With LDA, we obtain for bcc tungsten an average DOS within approximately ±0.2 eV of the Fermi level of 0.475 states/eV per atom, a ⟨v$_F$⟩ of 8.444 10⁵ m/s, a VRH shear modulus G of 160.4 GPa, a VRH Young's modulus of 415.3 GPa, an elastic constant C$_{11}$ of 570.2 GPa and an elastic constant C$_{12}$ of 220.2 GPa. Experimentally, it has a shear modulus of 161 GPa (bcc), a Young's modulus of 407 GPa (bcc, 293 K), a C11 of 501 GPa (bcc) and a C12 of 203 GPa (bcc, single crystal). Calculations on a two-dimensional (2D) nanosheet of ZrVSe$_2$Te$_2$ (+2.4% biaxial strain in its plane) with PW91 yield an average DOS within approximately ±0.2 eV of the Fermi level of 0.599 states/eV per atom, a spin polarization around the Fermi energy of 74.67 % and a maximum site-projected spin moment of 1.316 Bohr magnetons. Calculations on tetragonal Sc$_6$HgAlC$_2$ [#123] (-0.75% biaxial strain in the (001) plane) with LDA yield an average DOS within approximately ±0.2 eV of the Fermi level of 0.743 states/eV per atom. Calculations on cubic RbNbF$_3$ [#221] (at 12 GPa) with PBE yield an average DOS within approximately ±0.2 eV of the Fermi level of 1.006 states/eV per atom. Calculations on TiBiFe2O6 [R3] (+4.5% biaxial strain in the (0001) plane, other dimensions held) with PBEsol yield an average DOS within approximately ±0.2 eV of the Fermi level of 0.791 states/eV per atom, a maximum site-projected spin moment of 3.624 Bohr magnetons and an average in-plane stress (σ$_{xx}$ + σ$_{yy}$)/2 (tensile > 0) of 14.51 GPa. With PBE, we obtain for orthorhombic MoMn [#65] an average DOS within approximately ±0.2 eV of the Fermi level of 0.983 states/eV per atom, a ⟨v$_F$⟩ of 4.246 10⁵ m/s, a spin polarization around the Fermi energy of 39.29 % and a maximum site-projected spin moment of 1.643 Bohr magnetons. Calculations on SnP3 [R-3m] with PBE yield an average DOS within approximately ±0.2 eV of the Fermi level of 0.236 states/eV per atom. With PBE, we obtain for HfZrC2 [R-3m] (+1.5% shear strain between [1-100] and [0001]) an average DOS within approximately ±0.2 eV of the Fermi level of 0.147 states/eV per atom, an elastic strain energy of 1.639 meV atom⁻¹ and a shear stress τ of 2.742 GPa.